formula	space group	system	theory	remark	result
cubic iridium	#225	freestanding NW (wire axis ∥ [100], D = 2.04 nm), 88 atoms per unit cell	r2SCAN	-	density of states at the Fermi level 1.08 states/(eV atom)
cubic strontium oxide	#225	(210) cleavage, strontium and oxygen in the top layer of each fracture surface, split between planes spaced 1.15 Å apart	r2SCAN	-	rigid separation energy (at a rigid opening of 1.4 Å) 1.524 J/m²; rigid separation energy (at a rigid opening of 1.9 Å) 1.888 J/m²; rigid separation energy (at a rigid opening of 2.6 Å) 2.169 J/m²; rigid separation energy (at a rigid opening of 3.6 Å) 2.325 J/m²; rigid separation energy (rigidly separated, far apart) 2.386 J/m²
tetragonal InAlP2	#115	W on the Al site, optimal growth conditions for doping, W at -0.09 eV and Al at -0.74 eV on a chemical-potential scale where the pure elements are 0	r2SCAN with HSE06 band edges	the defect may not keep this charge in a larger cell; not checked against measurements	formation energy with Fermi level at valence band top (charge +3) 1.71 eV
InGaZnO4	-	recoiling O atom, layered, Ga/Zn-ordered structure, axes b < a < c, bonded to 1 Ga and 3 In, 182-atom cell at 0 K, kicked about 3° off [010], 43° from pointing at a bonded neighbour, on a line that passes 0.2 Å from the O atom 3.3 Å ahead	r2SCAN molecular dynamics	-	greatest kinetic energy of any other atom (after a recoil of 11.9 eV) 0.8 eV; greatest kinetic energy of any other atom (after a recoil of 14.3 eV) 0.9 eV; greatest kinetic energy of any other atom (after a recoil of 17.2 eV) 1.2 eV
a single Ti adatom at a close-packed step of Pt(100)	-	-	RPBE	the same calculation in r2SCAN+rVV10 missed its lab check on barriers; the adatom is metastable, as it's lower once it enters or rearranges the surface	hopping barrier on the upper terrace 1.293 eV; hopping barrier along the step's foot 0.874 eV; barrier for descending the step by a hop, from its upper edge 1.430 eV; Ehrlich-Schwoebel barrier by a hop (descent saddle less terrace saddle) 0.418 eV; barrier for descending the step by exchange, from its upper edge 0.271 eV; Ehrlich-Schwoebel barrier by exchange (descent saddle less terrace saddle) -0.741 eV
amorphous indium gallium zinc oxide with an atomic ratio of In:Ga:Zn = 2:1:3	-	O atom (bonded to 3 In and 1 Zn; 3.75 Å from the defect) at interstitial H (charge -1; as a hydroxyl; nearest metals Zn at 2.4 Å, Ga at 2.4 Å, In at 2.6 Å, In at 2.8 Å and Zn at 3.0 Å)	LAK on r2SCAN geometries	such values missed their lab check; a learned potential made the glass; metals trap two of the electrons, and in HSE06 such forms are almost never as stable as charge +1	quadrupole coupling C_Q of ¹⁷O 2.55 MHz
amorphous indium gallium zinc oxide with an atomic ratio of In:Ga:Zn = 1:3:2	-	In atom (with a share of the trapped electrons; neighbours O at 2.15, 2.26, 2.30, 2.37 and 2.62 Å; nearest metal In at 2.90 Å; 2.84 Å from the defect) at interstitial H (charge -1; as a hydroxyl; nearest metals Zn at 2.6 Å, Zn at 2.7 Å, Ga at 2.7 Å, In at 2.8 Å and Ga at 2.9 Å)	r2SCAN	not checked against measurements; a learned potential made the glass; metals trap two of the electrons, and in HSE06 such forms are almost never as stable as charge +1; without the cell's charged background, about 0.2 eV higher per unit of positive charge; with the core hole its sign may differ	initial-state In 1s binding-energy shift (relative to its element's mean in the defect-free film) 0.72 eV; initial-state In 1s binding-energy shift (relative to the same atom without the defect) 0.81 eV
Si-doped GaAlAs2 (P-4m2, 1.4×10²¹ cm⁻³, 12.5% of Ga sites substituted)	-	ordered alloy, periodically repeated neutral dopants, lattice constants fixed at the undoped r2SCAN values, no SOC	TASK on r2SCAN geometries	not checked against measurements	band velocity relative to the undoped band's (corrected for the array's band folding, at the Fermi surface) 1; spectral weight kept by the unfolded band (at the Fermi surface) 88 %; share of the band on Si (at the Fermi surface) 11 %; share of the band on the replaced atom before doping (at the Fermi surface) 6.4 %
c-BN:Si (F-43m) with Si_N on 3.12% of N sites, 2.7×10²¹ cm⁻³	-	periodic impurity array (q = 0), undoped r2SCAN latt. params., site sym. 3m, w/o SOC	LAK on r2SCAN geometries	not checked against measurements; another form is close in energy, and other methods may prefer it	shift on doping of the lowest level into which the valence band edge splits (majority spin) -0.498 eV; spectral weight of the lowest level into which the valence band edge splits (majority spin) 21 %; shift on doping of the second-lowest level into which the valence band edge splits (majority spin) -0.436 eV; spectral weight of the second-lowest level into which the valence band edge splits (majority spin) 48 %; shift on doping of the third-lowest level into which the valence band edge splits (majority spin) 1.407 eV; spectral weight of the third-lowest level into which the valence band edge splits (majority spin) 11 %
O2 adsorbed on low-cristobalite SiO2(101) with a surface Si–H density of 4.9 nm⁻²	-	non-dissociative adsorption, θ = 0.61 nm⁻²	r2SCAN+rVV10	at best metastable, as a reacted form is lower in r2SCAN+rVV10	shortest nonbonded distance from adsorbate O to surface Si 3.36 Å; largest change in O-O bond length on adsorption 0.000 Å
TiSi2O6 with an amorphous structure	-	reaction Ti-O + NH3 → Ti-NH2 + H-O of one molecule with one Ti-O bond, on average for 3 bonds taken as representative	r2SCAN on r2SCAN+rVV10 geometries	the same calculation in r2SCAN+rVV10 missed its lab check on reaction energies; a learned potential made the glass; the search is unsure in glasses with a metal; at some sites the attacked bond doesn't fully break	reaction energy (from the free gas and the empty glass, negative if favourable) 0.59 eV
bare amorphous Al2O3	-	Cl atom (bonded to Al, and to Al of the surface; Cl-Al 2.28 Å, Cl-surface Al 2.29 Å) of intact adsorbed AlCl3, coverage 0.90 per nm²	r2SCAN on r2SCAN+rVV10 geometries	one small patch, and a learned potential made the glass; partly dissociated, with a bond stretched by over 18%; a bond of the surface opens	Bader charge of Cl (ground state) -0.82 e; Bader charge of Cl (with the core hole, counting its charge) -0.02 e; adsorbate's gain of Bader electrons with the core hole (which overstates the charge transfer) 0.15
amorphous indium gallium zinc oxide with an atomic ratio of In:Ga:Zn = 3:1:1	-	In atom (neighbours O at 2.05, 2.12, 2.18 and 2.19 Å; H at 1.72 Å; nearest metal In at 3.02 Å; 1.72 Å from the defect) at an O vacancy with one H 2.4 Å away (charge 0; as H on metal; the missing O was bonded to 3 In and 1 Ga; the metals nearest to the vacant site are Ga at 1.6 Å, In at 2.3 Å, In at 2.5 Å, In at 3.6 Å and Ga at 3.8 Å)	HSE06 on r2SCAN geometries	a learned potential made the glass; it may ionize in a larger cell; this form is never the stable one in HSE06	net s spin on the atom (in its PAW sphere) -0.004 electrons; net p spin on the atom (in its PAW sphere) 0.003 electrons; net d spin on the atom (in its PAW sphere) 0.008 electrons
cubic yttrium oxide	#206	Zn on the Y site, charge -2, spin 1/2, on the Y site with 6 O at a mean 2.28 Å, about C1 symmetry, nucleus: Y with 6 O at 2.25 to 2.36 Å, 3.15 Å from the atom with the most spin	PBEsol on HSE06 geometries	this charge is never the stable one	net spin on the atom (in its Voronoi cell) 0.069 electrons
amorphous InGaO_x (In/Ga = 1/5)	-	Ga atom (bonded to 5 O at 1.86 to 2.02 Å) (the 3rd highest in coupling of 3 such), pristine structure from quench run 7	LAK on r2SCAN geometries	such values missed their lab check; a learned potential made the glass	quadrupole coupling C_Q of ⁷¹Ga -15.8 MHz
Al8SbAs7	F-43m	Cu on Al's site, an ordered alloy, on the 16e site with 3 As + 1 Sb neighbours at a mean 2.49 Å	r2SCAN	-	distance from the Cu atom to its nearest neighbour, As (charge -1) 2.38 Å; displacement of the Cu atom from the lattice site (charge -1) 0.14 Å; distance from the Cu atom to its nearest neighbour, As (charge -2) 2.37 Å; displacement of the Cu atom from the lattice site (charge -2) 0.11 Å
wurtzite gallium nitride	#186	vacant Ga site neighboring Al on the Ga site, spin-polarized, total moment 3 μB at charge state 0 and 2 μB at charge state -1	DD-r2SCAN	the spin is unsure; such values missed their lab check	vertical emission energy if radiative (electron capture at charge 0) 1.46 eV; vertical photoionization energy (electron release from charge -1) 2.56 eV; vertical emission energy if radiative (hole capture at charge -1) 1.13 eV; vertical photoionization energy (hole release from charge 0) 2.23 eV
polar o-Hf0.5Zr0.5O2 co-doped on the cation sublattice with Ca (6.25%) and Ta (12.5%)	-	0 GPa, one Hf13Zr13Ta4Ca2O64 quasirandom supercell, lowest of the unconstrained ferroelectric switching paths found, 32 formula units	r2SCAN+rVV10	not checked against measurements	switching barrier 40.3 meV per formula unit
hydrogen interstitial defect in amorphous In-Ga-Zn oxide of metal composition In:Ga:Zn = 3:2:1	-	N = 174 atoms, sample 2, EF − E_CBM = 0, with respect to ½H2	HISS	a learned potential made the glass; the activation energy is too high, to judge by measurements	lowest formation energy plus long-range migration barrier (charge +1) 0.33 eV
bimolecular gas-phase abstraction step GeH3 + GeCl4 → GeH3Cl + GeCl3	-	-	ωB97X-D3(BJ)	-	Ge-Cl distance (new bond in the second product) 2.15 Å; Ge-Cl Mayer bond order (new bond in the second product) 1.01; Hirshfeld charge on the Ge in the second product 0.33 e
cleavage of the Si–O bond by HF in water for the Si(OH)3-OSi(OH)2F cluster model of SiO2	-	3 added explicit waters, c(etchant) = 1 mol/L, along the associative path	PBE0-D3(BJ)/SMD//B3LYP-D4	this method missed its lab check	Gibbs energy barrier at 25 °C (largest rise from the reactants or any minimum reached first) 47.1 kJ/mol; log10 of the Eyring rate per bond in s⁻¹ (25 °C, 1 mol/L of etchant) 4.5
free-standing (111) slab of cubic (Fm-3m) ZrO2 with 5 cation layers	-	2 × (O → 2 F) per face per cell, cell area 45 Å²	r2SCAN+rVV10	not checked against measurements; the film left that phase as it relaxed, and what it became depends on the search	mean bond length in cation layer 1 (counted from the surface, mean of both faces) 2.087 Å; mean bond length in cation layer 2 (counted from the surface, mean of both faces) 2.134 Å; mean bond length in cation layer 3 (counted from the surface, mean of both faces) 2.139 Å
bare Mo(110)	-	O atom (bonded to C and Hf) of intact adsorbed Hf(OiPr)4, coverage 0.65 per nm²	r2SCAN+rVV10	-	bond length O-C 1.41 Å; bond length O-Hf 1.93 Å; height above the adsorbate-free surface's top heavy atom 4.1 Å
3C-SiC	F-43m	Zn on Si's site, 3C polytype, charge 0, spin 1, about C3v symmetry, nucleus: Si with 4 C at 1.85 to 1.89 Å, 1.85 Å from the atom with the most spin, mean of 3 alike	HSE06	-	net spin on the atom (in its Voronoi cell) -0.001 electrons; net s spin on the atom (in its PAW sphere) -0.003 electrons; net p spin on the atom (in its PAW sphere) -0.006 electrons; net d spin on the atom (in its PAW sphere) 0.006 electrons
wurtzite-phase Al0.67Sc0.33N (0001) layer between two grounded Ti-terminated TiN (111) contacts	-	8 cation planes thick, ordered alloy with zigzag chains of the rarer cation, rock-salt TiN strained to fit the film, abrupt single-domain model, polarized from bottom to top, with one N vacancy in the layer of cation plane 4 from the bottom, one per 55 Å², neutral cell	RPBE on r2SCAN+rVV10 geometries	not checked against measurements; the electrode is strained by up to 5.6%	vacancy formation energy (relative to N2 at 0 K, uncorrected) 3.83 eV
Ti	P63/mmc	interstitial He, under 1 bar of He, if no compound forms	r2SCAN	not checked against measurements	log10 of the solubility in He atoms per host atom (100 °C) -45.6; log10 of the solubility in He atoms per host atom (400 °C) -28.0; log10 of the solubility in He atoms per host atom (800 °C) -19.8
hafnium oxide	-	Hf recoil, monoclinic P2_1/c baddeleyite structure with a < b < c and β = 99°, CN = 7 (O), 192-atom cell, 0 K, knock-on about 3° from the direction straight away from one bonded neighbour, 16° off aiming at a bonded neighbour, 68° to [001], line of flight 0.6 Å from the O atom 2.1 Å in front, one MD trajectory after a 61.6 eV recoil	r2SCAN molecular dynamics	-	kinetic energy of the struck atom (at 8.2 fs) 55.34 eV; kinetic energy of the struck atom (at 12.42 fs) 45.20 eV; kinetic energy of the struck atom (at 18.38 fs) 33.86 eV; kinetic energy of the struck atom (at 27.21 fs) 24.09 eV; kinetic energy of the struck atom (at 42.11 fs) 14.21 eV; kinetic energy of the struck atom (at 61.87 fs) 6.24 eV
gas-phase conversion of SiBr4 to SiBr3NHN(CH3)2 via protonolysis by (CH3)2NNH2 with release of HBr	-	-	ωB97M-V//ωB97X-D3(BJ)	-	Eckart tunneling factor at the highest transition state (100 °C) 1; Eckart tunneling factor at the highest transition state (200 °C) 1; Eckart tunneling factor at the highest transition state (300 °C) 1; Eckart tunneling factor at the highest transition state (400 °C) 1
[In(C6H18N4)(H2O)2]³⁺ complex in water	-	distorted octahedral, singlet, ligand bound by 4 amine N; ligand, in any protonation state: triethylenetetramine	ωB97M-V/SMD//B3LYP-D4 with no outer waters	-	intrinsic atomic orbital charge on In 1.51 e; intrinsic atomic orbital charge on the triethylenetetramine ligand 1.14 e; mean intrinsic atomic orbital charge per water ligand 0.18 e; intrinsic atomic orbital charge on the most positive H 0.441 e
shorted capacitor of wurtzite Al0.67Sc0.33N (0001) on Mo(110) and under Ru(0001)	-	8 cation planes thick, ordered alloy with zigzag chains of the rarer cation, bcc Mo and hcp Ru strained to fit the film, abrupt single-domain model, polarized toward the top interface, planes counted from the interface that the polarization points away from	r2SCAN+rVV10	not checked against measurements	mean cation Bader charge in cation plane 1 2.18 e; mean cation Bader charge in cation plane 2 2.23 e; mean cation Bader charge in cation plane 3 2.23 e; mean cation Bader charge in cation plane 4 2.22 e; mean cation Bader charge in cation plane 5 2.23 e; mean cation Bader charge in cation plane 6 2.23 e
cubic ruthenium	#225	uniaxial tension along [100] superimposed on a constant hydrostatic tensile stress of 2 GPa, other stress components relaxed, stress and strain relative to the hydrostatic state	r2SCAN	-	strain enthalpy (at 1% tensile strain) 1.4 meV/atom; strain enthalpy (at 2.5% tensile strain) 8.4 meV/atom; strain enthalpy (at 5% tensile strain) 33.3 meV/atom
the reaction AlH3(N(CH3)3)* → AlH2(N(CH3)3)* + H* on Al-terminated Al3Ta(110) precovered with 7.2 Cl per nm²	-	1.4 nm² cell	r2SCAN+rVV10//rev-vdW-DF2	the same calculation in rev-vdW-DF2 missed its lab check on clean surfaces' barriers; the layer has a lower arrangement that the search missed; the surface itself rearranges; may include a further rebuilding of the surface	energy of the transition state relative to the gas-phase reactant -1.73 eV